Computed values

When O in place of one Si atom 5.1 Å below the Si-terminated C49-TiSi2(021) surface (axes a < c < b, O relaxes off the site) is calculated with rev-vdW-DF2 (remark: this method missed its lab check on pure metals; the real surface would probably be partly covered by its own adatoms), the reaction energy for substituting O for Si, consuming H₂O(g) and releasing H₂(g) and Si(s) is 1.95 eV.
When Ge in place of one Mo atom 2.4 Å below the Si-terminated hexagonal MoSi2(10-11) surface is calculated with BEEF-vdW on rescaled rev-vdW-DF2 geometries (remark: the same calculation in rev-vdW-DF2 missed its lab check on pure metals; metastable, as a structure with a displaced host atom lies over 1 eV lower), the substitution energy of Ge for Mo relative to bulk Ge and bulk Mo is 3.85 eV and the energy of segregation from the corresponding site 4.6 Å deep to this site (negative if favorable) is -0.89 eV.
We ran r2SCAN+rVV10 on rescaled rev-vdW-DF2 geometries on Mo in place of one Ru atom in the top plane of the Ru(10-11) surface (remark: the same calculation in rev-vdW-DF2 missed its lab check on pure metals) and found that its substitution energy of Mo for Ru relative to bulk Mo and bulk Ru is -0.17 eV and its energy of segregation from the corresponding site 4.4 Å deep to this site (negative if favorable) is 0.09 eV.
When antimony replacing one host atom in the outermost plane of the rhodium (100) surface is calculated with BEEF-vdW on rescaled rev-vdW-DF2 geometries (remark: the same calculation in rev-vdW-DF2 missed its lab check on pure metals), the ΔE_sub (Sb from SbH₃(g) − 3/2 H₂(g), Rh to Rh(s)) is -3.37 eV and the energy of segregation from the corresponding site 3.7 Å deep to this site (negative if favorable) is -1.61 eV.
We ran RPBE on rescaled rev-vdW-DF2 geometries on B_Si in CoSi₂(111) (Si termination, depth 6.1 Å) (remark: the same calculation in rev-vdW-DF2 missed its lab check on pure metals; the thin clean slab is slightly more stable with its upper planes slid; a whole plane shifted sideways, so it may depend on the slab's size) and found that its ΔE_sub (B from BH₃(g) − 3/2 H₂(g), Si to Si(s)) is 0.63 eV.
When Cu_Zr substitutional defect in amorphous Ru₅₀Zr₅₀ (site-averaged) is calculated with RPBE on r2SCAN geometries (remark: not checked against measurements; a learned potential made the glass; only 1 site gave a value), the formation energy of the substitutional atom, bulk Cu and Zr references is 1.65 eV.
When Si-terminated tetragonal WSi₂(112) with one W atom 5.1 Å below the surface replaced by B (structural relaxation displaces boron from the site) is calculated with rev-vdW-DF2 (remark: this method missed its lab check on pure metals), the ΔE_sub (B from BH₃(g) − 3/2 H₂(g), W to W(s)) is 3.34 eV.
We ran BEEF-vdW on rescaled rev-vdW-DF2 geometries on W in place of one Ti atom 4.5 Å below the Ti(0001) surface (remark: the same calculation in rev-vdW-DF2 missed its lab check on pure metals; magnetic, but relaxed without spin) and found that its substitution energy of W for Ti relative to bulk W and bulk Ti is 0.69 eV.
We ran r2SCAN+rVV10 on rescaled rev-vdW-DF2 geometries on Al substituting for one Ni atom 5.2 Å beneath the (100) surface of ferromagnetic Ni (remark: the same calculation in rev-vdW-DF2 missed its lab check on pure metals) and found that its reaction energy for substituting Al for Ni, consuming solid Al and forming ferromagnetic solid Ni is -1.49 eV.
We ran rev-vdW-DF2 on I in place of one N atom in the top plane of the N-terminated ε-TaN(10-11) surface (structural relaxation displaces iodine from the site) (remark: this method missed its lab check on pure metals; metastable, as the impurity lies lower away from the site) and found that its substitution energy (I taken from gaseous HI minus ½ H2, N returned to gaseous NH3 minus 3/2 H2) is -0.37 eV and its energy of segregation from the corresponding site 4.8 Å deep to this site (negative if favorable) is -10.91 eV.
We ran r2SCAN+rVV10 on rescaled rev-vdW-DF2 geometries on substitutional Cu at a top-layer Al site of the Al/Co-terminated CoAl(110) surface (remark: the same calculation in rev-vdW-DF2 missed its lab check on pure metals; the slab may have a lower magnetic state) and found that its substitution energy of Cu for Al relative to bulk Cu and bulk Al is 1.93 eV and its energy of segregation from the corresponding site 4.1 Å deep to this site (negative if favorable) is -0.06 eV.
We ran r2SCAN+rVV10 on rescaled rev-vdW-DF2 geometries on one hafnium atom incorporated on the niobium sublattice of NbSi₂ at 1.2 Å below the silicon-terminated (10-12) face (remark: the same calculation in rev-vdW-DF2 missed its lab check on pure metals) and found that its substitution energy of Hf for Nb relative to bulk Hf and bulk Nb is -0.01 eV and its energy of segregation from the corresponding site 4.1 Å deep to this site (negative if favorable) is -0.32 eV.